Calculated properties

PBEsol run on diffusion of the pair of substitutional Mo and a vacancy on Ti sites along the (131) twin boundary in C54 TiSi2, with a the shortest axis and c the longest (remark: not checked against measurements; a path might leave an antisite behind; a lower path may exist) finished: migration barrier along [10-1] = 4.64 eV
r2SCAN run on In-Ga-Zn oxide (amorphous, 5:1:3 metal atomic ratio), In atom (bonded to 6 O; 3.94 Å from the defect) at an O vacancy (charge 0; the missing O was bonded to 2 In and 2 Zn; nearest metals Zn at 1.5 Å, In at 1.9 Å, In at 2.0 Å, Zn at 2.9 Å and Zn at 3.5 Å) (remark: such values missed their lab check, which had only other elements; a learned potential made the glass; the structure isn't a minimum in HSE06) finished: ¹¹⁵In nuclear quadrupole coupling constant (C_Q) = -148 MHz, electric field gradient asymmetry parameter = 0.67
r2SCAN ΔSCF on r2SCAN+rVV10 geometries run on bare (0001) face of beta-Si3N4, N atom (in C10H29N5Ta; bonded to 2 C and Ta; N-C 1.45 to 1.46 Å, N-Ta 2.06 Å; one of 2 alike) of reacted Ta(NMe2)5 (split into C8H23N4Ta (on N and Si), H (on N) and C2H6N (on Si)), coverage 0.67 per nm² (remark: not checked against measurements; the surface is metastable, as it has a lower form; other products may be lower) finished: N 1s BE shift, ref. N bonded to 2 C and Ta in gaseous Ta(NMe2)5, averaged over 5 such atoms = 1.04 eV, ΔEIS(N 1s) relative to N bonded to 2 C and Ta in gaseous Ta(NMe2)5, averaged over 5 such atoms = 2.19 eV, final-state contribution to the N 1s core-level shift vs. N bonded to 2 C and Ta in gas-phase Ta(NMe2)5, averaged over 5 such atoms = -1.15 eV
r2SCAN+rVV10 with HSE06 band edges run on MgZnSe2 in P-4m2, Sb on Zn's site, an ordered alloy, in the growth that favours it most, with chemical potentials relative to the elements of 0 eV for Sb and -1.18 eV for Zn (remark: an unsure finite-size correction; not checked against measurements) finished: ΔEf(q = +3) with the Fermi energy at the VBM = -0.44 eV
optB88-vdW//rev-vdW-DF2 run on cyclo[CH(SiI)CHCHCHCH]* → cyclo[CH(Si)CHCHCHCH]* + I* on the Mo/Si-terminated tetragonal MoSi2(110) surface (remark: the same calculation in rev-vdW-DF2 missed its lab check; no saddle, as the path falls straight to the products) finished: proposed-path barrier height above the adsorbed initial state = 0.21 eV
r2SCAN run on indium gallium oxide (amorphous, 1 In per 5 Ga), O atom (bonded to 1 In and 3 Ga; to 1 In and 2 Ga without the defect; 3.20 Å from the defect) at interstitial H (charge -1; as a hydroxyl; nearest metals Ga at 2.6 Å, In at 2.7 Å, Ga at 2.8 Å, Ga at 3.1 Å and Ga at 3.2 Å) (remark: not checked against measurements; a learned potential made the glass; metals trap two of the electrons, and in HSE06 such forms are almost never as stable as charge +1; includes a lasting rearrangement of the glass; without the cell's charged background, about 0.2 eV higher per unit of positive charge; with the core hole its sign may differ) finished: initial-state ΔBE(O 1s) vs. the O mean in the defect-free film = -0.58 eV, initial-state contribution to the O 1s binding energy shift, referenced to the same atom with no defect present = -0.29 eV
rev-vdW-DF2//r2SCAN+rVV10 run on diamond(111) fully capped with H (one H per top C, 1.0 ML), etch step (*C)3CH + H2O(g) → (*C)2CH(OH) + *CH (H2O breaking the C-C back bond), 0.88 nm² cell (remark: not checked against measurements) finished: E_ads of the reactant (negative if bound) = -0.10 eV, reaction energy ΔEr (product relative to isolated reactants) = 5.36 eV, E(product) − E(separated reactants) at the best site found = 5.26 eV
r2SCAN run on amorphous In-Ga oxide (In:Ga = 2:1), In atom (bonded to 6 O at 2.11 to 2.46 Å), defect-free, quenched sample 4 (remark: such values missed their lab check, which had only other elements; a learned potential made the glass) finished: ¹¹⁵In nuclear quadrupole coupling constant (C_Q) = 258 MHz, electric field gradient asymmetry parameter = 0.27
r2SCAN with HSE06 band edges run on Ta3N5 in Cmcm, No. 63, vanadium-on-tantalum substitution, on the 8f site with 6 N neighbours at a mean 2.09 Å, with chemical potentials relative to the elements of -1.69 eV for V and -1.68 eV for Ta (remark: not checked against measurements) finished: formation energy ΔEf with the Fermi level at the center of the bandgap = 1.67 eV
transition-state theory with Eckart tunneling on PW6B95-D3(BJ)//ωB97X-D3(BJ) run on the gas-phase protolysis HfI4 + (CH3)2NNH2 → Hf(CH3N(CH3)NH)I3 + HI (remark: the same calculation in ωB97M-V missed its lab check on rates) finished: log₁₀ of the rate coefficient in cm³ molecule⁻¹ s⁻¹ at 100 °C in the high-pressure limit = -16.5, log₁₀ of the rate coefficient in cm³ molecule⁻¹ s⁻¹ at 200 °C in the high-pressure limit = -16.3, log₁₀ of the rate coefficient in cm³ molecule⁻¹ s⁻¹ at 300 °C in the high-pressure limit = -16.1, log₁₀ of the rate coefficient in cm³ molecule⁻¹ s⁻¹ at 400 °C in the high-pressure limit = -15.9
HSE06+rVV10 on r2SCAN+rVV10 geometries run on one Cs adatom on free-standing monolayer 1H-MoS2 with a 21.8° pentagon-heptagon tilt boundary containing S-S bonds, where it lands, in a periodic sheet of 120 atoms (remark: the cell has a second, opposite boundary; the spin state depends on the k-mesh) finished: E_HOMO − E_vac (atom side) = -5.03 eV, lowest unoccupied level relative to vacuum on the atom side = -4.66 eV
HSE06 run on wurtzite GaN in P63mc, Pt on Ga's site, charge -1, spin 1, about C3v symmetry, nucleus: N with 4 Ga at 1.93 to 1.96 Å, 4.96 Å from the atom with the most spin, mean of 6 alike finished: p-orbital spin population in the atom's PAW sphere = 0.006 electrons